DFT results

ZnV2O6 in Amm2, +1% biaxial strain in the (001) plane / DFT (r2SCAN) / strain-induced change in total energy: 1.535 meV atom⁻¹ / average in-plane stress (tensile positive): 1.656 GPa
Sr3CuAg2As3 in R32, -3% biaxial strain in the (10-10) plane / PET-OMAD-S (machine-learned potential) / strain-induced change in total energy: 16.28 meV atom⁻¹ / average in-plane stress (tensile positive): -3.823 GPa
calcite CaCO3 in R-3c, +0.75% biaxial strain in the (10-10) plane / DFT (LDA) / strain-induced change in total energy: 0.469 meV atom⁻¹ / average in-plane stress (tensile positive): 0.852 GPa
SrAl2C2 in P-3m1, -1% biaxial strain in the (0001) plane / LAK / strain-induced change in total energy: 2.891 meV atom⁻¹ / average in-plane stress (tensile positive): -3.190 GPa
FrNa2AsS4 in I-42m, +2.25% biaxial strain in the (100) plane / DFT (r2SCAN) / strain-induced change in total energy: 3.266 meV atom⁻¹ / average in-plane stress (tensile positive): 0.767 GPa
Heusler MnCo2Si, +1.5% biaxial strain in the (110) plane / MACE-MPA-0 (machine-learned potential) / strain-induced change in total energy: 6.005 meV atom⁻¹ / average in-plane stress (tensile positive): 5.584 GPa
LaZnPO in R-3m, -4.5% uniaxial strain along [11-20], other dimensions held / r2SCAN+D3(BJ) / strain-induced change in total energy: 23.16 meV atom⁻¹ / uniaxial stress (tension positive): -9.357 GPa
Ni4N in Pm-3m, +1.2% biaxial strain in the (001) plane / CHGNet 0.3.0 (machine-learned potential) / strain-induced change in total energy: 2.123 meV atom⁻¹ / average in-plane stress (tensile positive): 2.763 GPa
CdZn4S2Te3 in R3m, +0.8% biaxial strain in the (10-10) plane / Stillinger-Weber (force field) / strain-induced change in total energy: 1.214 meV atom⁻¹ / average in-plane stress (tensile positive): 0.925 GPa
CdHgZn2S4 in R3m, -1.5% uniaxial strain along [11-20] / MACE-MPA-0 (machine-learned potential) / strain-induced change in total energy: 0.939 meV atom⁻¹ / uniaxial stress (tension positive): -0.863 GPa
Y3CuSnS7 in P6_3, +2% biaxial strain in the (0001) plane / DFT-PBEsol / strain-induced change in total energy: 3.570 meV atom⁻¹ / average in-plane stress (tensile positive): 1.386 GPa
Li2O in Fm-3m, -4.5% biaxial strain in the (110) plane / WC / strain-induced change in total energy: 21.12 meV atom⁻¹ / average in-plane stress (tensile positive): -9.776 GPa